With r2SCAN, we obtain for an orthorhombic CdZn$_3$(NH$_2$)$_2$F$_6$(1 1 0) slab (Pmn2$_1$) a γ$_{surf}$ of 0.31 J/m².
With r2SCAN, we obtain for monoclinic Ca$_5$Pd$_2$ (C2/c) a bulk modulus K of 32 GPa.
Calculations on the neutral oxygen vacancy in monoclinic Ca$_3$HfZrO$_7$ (P2$_1$) (in the oxygen-rich limit) with r2SCAN yield a defect formation enthalpy ΔH$_f$ of 6.99 eV.
With HSE06, we obtain for Ba2CdAs2 (Ibam) a calculated band gap of 1.26 eV.
With r²SCAN+rVV10, we obtain for monoclinic Li$_2$MgB$_4$C$_4$ (C2/m) a mean atomic volume of 8.4 A^3/atom.
With r2SCAN, we obtain for the (0001) surface of KHf2N3 (P63/mmc) an E$_{vac}$ − E$_F$ of 1.67 eV.
With revTPSS, we obtain for monoclinic ordered Hf$_{2.5}$Zr$_{0.5}$S$_4$ (Cm) a mean atomic volume of 19.1 A^3/atom.
With r²SCAN+rVV10, we obtain for tetragonal Na$_2$ZnSiSe$_3$S (P-4m2) an enthalpy of formation of -0.97 eV atom⁻¹.
Calculations on rhombohedral MgZnTeSe (R3m) with HSEsol yield a mean atomic volume of 27.1 A^3/atom.
With r²SCAN+rVV10, against HSE06's band edges, we obtain for interstitial H in K3BiO (Cm) a donor level below the CBM of 0.82 eV, an acceptor CTL w.r.t. VBM of 0.43 eV, a deepest defect energy level (above the VBM or below the CBM, whichever is closer) of 0.43 eV and a formation energy of H_i⁺ at the VBM of 0.58 eV.
With PBEsol, we obtain for a tetragonal Ni$_2$CuZn$_2$Si(1 0 2) slab (P4/mmm) (without spin polarization) a γ$_{surf}$ of 1.63 J/m².
With r2SCAN, we obtain for tetragonal Mg$_3$Pt$_5$B$_2$ (P4/mbm) a mean atomic volume of 13.9 A^3/atom.
With the study of adsorption in HSE06 (starting from r²SCAN's structures), we obtain for the (001) surface of Ni6B5 (C2/c) a hydrogen adsorption energy calculated with the HSE06 hybrid functional of -0.50 eV, an adsorption energy E$_{ads}$ of CO calculated with the HSE06 hybrid functional of -1.38 eV and an atomic hydrogen adsorption energy minus CO adsorption energy with the HSE06 hybrid functional of 0.88 eV.
Calculations on triclinic Sb$_3$AsS$_4$Br$_4$ (P1) with r²SCAN+rVV10 yield a net magnetic moment μ of 0.00 Bohr magnetons per atom.
Calculations on rhombohedral Sr$_2$MgCdSb$_2$Te (R3m) with G0W0 with spin-orbit coupling yield a calculated band gap of 1.47 eV.
With HSE06, we obtain for monoclinic LiScU$_2$O$_4$Cl$_8$ (C2) a calculated band gap of 3.66 eV.
With r2SCAN, we obtain for orthorhombic NiSO$_4$ (nickel(II) sulfate) (Cmcm) a net magnetic moment μ of 0.00 Bohr magnetons per atom.
Calculations on a rhombohedral ordered Hg$_{0.5}$Cd$_{0.5}$Te(01-18) slab (R3m) with r²SCAN+rVV10 yield a γ$_{surf}$ of 0.31 J/m².
With HSE06, we obtain for Ba4Pd2HfO8 (I-4m2) a mean atomic volume of 16.3 A^3/atom.
Calculations on rhombohedral Gd$_{12}$Al$_{16}$Hf$_3$O$_{48}$ (R-3) with r2SCAN yield a bulk modulus K of 165 GPa.
Calculations on trigonal Ra$_3$In$_4$Se$_5$ (P-3m1) with r²SCAN+rVV10 yield a bulk modulus K of 34 GPa.
With r2SCAN, we obtain for a tetragonal ThNH(0 0 1) slab (P4/nmm) (remark: may be polar) a γ$_{surf}$ of 2.13 J/m².
With r2SCAN, we obtain for monoclinic Cu$_9$Ta$_8$O$_{24}$ (C2/m) a density of 7.11 g/cc, an energy relative to competing phases of 80 meV per atom, an E$_{coh}$ of 6.25 eV atom⁻¹ and a density of states at the Fermi energy of 0.17 per eV per atom.
Calculations on GaAlP2 (Pmc21) with an optimally tuned hybrid (PBE-based, with a spin-orbit correction) yield a calculated difference between the minimum direct gap and the fundamental gap with the optimally tuned hybrid functional of 0.21 eV.